DFT results

LiRuO3 (space group R3c, rhombohedral) was studied in rev-vdW-DF2, where its calculated electronic band gap equals 0.00 eV.
CsCuF3 (101) (space group P4/mbm, tetragonal) (10.0 Å film) was studied in DFT (PBEsol), where its max. atomic spin moment m_s equals 0.592 μB.
Mg2SnO4 (space group Cmc21, orthorhombic) was studied in rigid-ion Morse (force field), where its average volume per atom equals 10.8 Å³ per atom.
YPt2In (010) (space group P21/m, monoclinic) (10.9 Å film) was studied in DFT (PBEsol), where its work function φ equals 4.25 eV.
Within vdW-DF-cx, ScZrRuFe (110) (space group F-43m, cubic) (11.1 Å film) (remark: doubtful: it includes the strain energy of another functional's geometry) is found to have a surface energy per unit area of 2.42 J/m2.
Within MACE-MPA-0 (machine-learned potential), the (110) surface of LuCrO4 (space group I41/amd) (9.9 Å film) is found to have a surface energy per unit area of 0.77 J/m2.
Within DFT (PBEsol), Fe4Pt2Pd2Ni (space group C2/m) is found to have an average volume per atom of 13.0 Å³ per atom.
Within r2SCAN meta-GGA, TaNbInC (11-20) (space group P-6m2, hexagonal) (6.3 Å film) is found to have a work function φ of 3.80 eV.
Within r2SCAN meta-GGA, ZrMoGe (001) (space group Pnma, orthorhombic) (12.4 Å film) is found to have a work function φ of 4.17 eV.
Within r2SCAN meta-GGA, CoNi2Se4 (010) (space group C2/m, monoclinic) (7.2 Å film) is found to have a work function φ of 5.13 eV.
NbVP (space group P31m, trigonal) was studied in DFT (PBEsol), where its N(E) within ~0.4 eV of E_F equals 0.617 states/eV per atom.
O substituting for F in TiF3 (space group Pm-3m) (1 in 24) was studied in r2SCAN meta-GGA, where its unit-cell parameter a equals 3.902 Å, its ⟨d⟩ from the doped site to its 2 NNs equals 1.822 Å and its change in cell volume per atom equals -0.672 %.
Hg (10-10) (space group P63/mmc, hexagonal) (11.0 Å film) was studied in HISS (remark: doubtful: it includes the strain energy of another functional's geometry), where its surface energy per unit area equals 0.16 J/m2.
Within DFT (PBEsol), Au5Zn4Ge (space group P4/mmm, tetragonal) is found to have a unit-cell parameter a of 3.204 Å, a unit-cell parameter c of 15.40 Å, a theoretical density of 13.85 g/cm^3, a mean NN distance of 2.727 Å and a minimum nearest-neighbour distance of 2.712 Å.
Ag2Hg4InGaSe8 (space group Pm, monoclinic) was studied in DFT (PBEsol), where its energy relative to the composition-weighted average of AgHg2InSe4 and AgHg2GaSe4 in their Ama2 forms equals 2.558 meV per atom.
InAlS2 (010) (space group Ima2, orthorhombic) (18.0 Å film) was studied in r2SCAN meta-GGA, where its electron affinity (EA) equals 3.60 eV.
Within BEEF-vdW, a neutral C interstitial in ZrCoC (space group P-62m) (27-atom cell, from the pure elements) (remark: doubtful: it includes the strain energy of another functional's geometry) is found to have an E_form of 0.52 eV.
Within HSE06 hybrid DFT, IrRhZnAl (110) (space group F-43m, cubic) (4.2 Å film) is found to have a N(E) within ~0.2 eV of E_F of 0.381 states/eV per atom.
Neutral Al on the Ta site in LiTaCoAl (space group F-43m, cubic) (32-atom cell, from the pure elements) was studied in DFT-LDA (remark: doubtful: it includes the strain energy of another functional's geometry), where its E_form equals 0.65 eV.
The neutral Nb vacancy in NbTi2Si3C6 (space group P3m1, trigonal) (48-atom cell) was studied in r2SCAN meta-GGA, where its N(E) within ~0.4 eV of E_F equals 0.130 states/eV per atom.
Within BEEF-vdW, La3RhAu (110) (space group Cmcm, orthorhombic) (11.7 Å film) is found to have a work function φ of 3.05 eV.
Within SevenNet-l3i5 (machine-learned potential), Pb5STe3Se (space group Imm2, orthorhombic) (remark: doubtful: the cell and its end members may not have kept one structure) is found to have an energy relative to the composition-weighted average of Pb5SSe4 and Pb5STe4 in their Immm forms of 9.699 meV per atom.
Within r2SCAN meta-GGA, a Ru substitutional on Co in Sc4CoAl3 (space group P4/mmm, tetragonal) (1 in 4) is found to have a ΔE_sub of -0.71 eV.
Within LDA+U, a Mn substitutional on Li in alpha-Li2O (1 in 32) (remark: doubtful) is found to have a net magnetic moment of the simulation cell (spin only) of 4.033 μB.